DFT results

crystal & space group & system & functional & result \\
\hline
1T-TiTe2 & P-3m1 & Zn substituting for Ti, 1 in 9 & HSE06+D3(BJ) & DOS near E$_F$ (about ±0.4 eV) 0.296 states/eV per atom \\
Ca$_2$MnGe$_2$ (calcium manganese germanide) & C2/m, No. 12 & - & r2SCAN & DOS near E$_F$ (about ±0.4 eV) 0.384 states/eV per atom; largest single-site spin moment (m$_{max}$) 3.991 μ_B \\
Ti-Rh-Al compound Ti$_6$Rh$_7$Al$_{16}$ & Fm-3m, No. 225 & germanium atom occupying an aluminum lattice site (9-fold site), 1-in-16 replacement & LAK & DOS near E$_F$ (about ±0.4 eV) 0.459 states/eV per atom \\
Ge5Si2C & Cm & neutral Ge-on-Si antisite (site 2 of 2), 32-atom cell & r2SCAN & DOS near E$_F$ (about ±0.4 eV) 0.055 states/eV per atom \\
MgIrP (magnesium iridium phosphide) & Pnma, No. 62 & - & r²SCAN+SOC & DOS near E$_F$ (about ±0.4 eV) 0.295 states/eV per atom \\
Sc$_2$VAlO$_6$ (scandium vanadium aluminum oxide) & R3, No. 146 & germanium atom occupying an aluminum lattice site, 1-in-4 replacement & PBEsol & DOS near E$_F$ (about ±0.4 eV) 0.352 states/eV per atom; near-E$_F$ spin polarization 99.93 %; total magnetization of the cell 9 μ_B; largest single-site spin moment (m$_{max}$) 1.637 μ_B \\
HfZrTi$_3$N$_5$ (hafnium zirconium titanium nitride) & R3m, No. 160 & neutral hafnium vacancy, periodic cell with 40 atoms & r2SCAN & DOS near E$_F$ (about ±0.4 eV) 0.353 states/eV per atom \\
Ca-Pt-In compound Ca$_8$PtIn$_2$ & P-1, No. 2 & - & HSEsol & DOS near E$_F$ (about ±0.4 eV) 0.579 states/eV per atom \\